Calculated properties

*NH3 → *NH2 + *H on NH*-precovered Ru(0001), 5.9 NH* nm⁻² (surface cell area 1.02 nm²) was studied in rev-vdW-DF2 (remark: not checked against measurements; the layer rearranges into a lower form than its reference), where its reaction energy at infinite separation of the adsorbed species equals -0.19 eV.
the H-transfer step from adsorbed SiH2Br2 to the Mo(110) surface, SiH2Br2* → SiHBr2* + H* was studied in r2SCAN+rVV10//rev-vdW-DF2 (remark: not checked against measurements), where its reaction energy at infinite separation of the adsorbed species equals -0.05 eV.